* Sr2Au3Ga6 (P31m), neutral Ga vacancy (4-fold site), 33-atom cell: DFT-r2SCAN mean outward displacement of first-shell atoms from the defect site -0.192 Å, maximum displacement of a host atom from its unrelaxed position 0.424 Å
* Y5InSe4 (I4/m), neutral yttrium monovacancy (V_{Y}) (next to 1 In and 5 Se), 30-atom cell: DFT-r2SCAN mean outward displacement of first-shell atoms from the defect site 0.000 Å, maximum displacement of a host atom from its unrelaxed position 0.174 Å
* CdZn7Se2Te6 (Pmm2), neutral zinc monovacancy (V_{Zn}) (site 2 of 5), 32-atom cell: DFT-r2SCAN mean outward displacement of first-shell atoms from the defect site -0.149 Å, maximum displacement of a host atom from its unrelaxed position 0.254 Å
* Zr3Nb5C4N4 (P1), neutral carbon-on-nitrogen antisite (C_{N}) (site 2 of 4), 32-atom cell: DFT-r2SCAN mean outward displacement of first-shell atoms from the defect site -0.007 Å, maximum displacement of a host atom from its unrelaxed position 0.035 Å
* Ru5Rh (R32), neutral rhodium monovacancy (V_{Rh}), 24-atom cell: DFT-r2SCAN mean outward displacement of first-shell atoms from the defect site -0.033 Å, maximum displacement of a host atom from its unrelaxed position 0.048 Å
* Ti5IrGa2 (I4/mmm), neutral gallium monovacancy (V_{Ga}), 32-atom cell: DFT-r2SCAN mean outward displacement of first-shell atoms from the defect site -0.041 Å, maximum displacement of a host atom from its unrelaxed position 0.123 Å
* InGa2As3 (Pmm2), neutral gallium-on-indium antisite (Ga_{In}), 24-atom cell: DFT-r2SCAN mean outward displacement of first-shell atoms from the defect site -0.131 Å, maximum displacement of a host atom from its unrelaxed position 0.135 Å
* Zn2In3AlO8 (R-3m), neutral aluminum-on-zinc antisite (Al_{Zn}), 28-atom cell: DFT-r2SCAN mean outward displacement of first-shell atoms from the defect site -0.155 Å, maximum displacement of a host atom from its unrelaxed position 0.159 Å
* Ag3Cu2Al5 (Cm), neutral silver-on-aluminum antisite (Ag_{Al}) (next to 5 Ag, 6 Al and 1 Cu), 30-atom cell: DFT-r2SCAN mean outward displacement of first-shell atoms from the defect site 0.016 Å, maximum displacement of a host atom from its unrelaxed position 0.102 Å
* Y6ScInN8 (P2/m), neutral yttrium monovacancy (V_{Y}) (site 3 of 4), 32-atom cell: DFT-r2SCAN mean outward displacement of first-shell atoms from the defect site 0.167 Å, maximum displacement of a host atom from its unrelaxed position 0.180 Å
* MgPb2Sn2Se5 (Imm2), neutral selenium-on-lead antisite (Se_{Pb}) (site 2 of 2), 30-atom cell: DFT-r2SCAN mean outward displacement of first-shell atoms from the defect site 0.059 Å, maximum displacement of a host atom from its unrelaxed position 0.482 Å
* chalcopyrite ZnGeSb2, neutral antimony monovacancy (V_{Sb}), 32-atom cell: DFT-r2SCAN mean outward displacement of first-shell atoms from the defect site 0.009 Å, maximum displacement of a host atom from its unrelaxed position 0.471 Å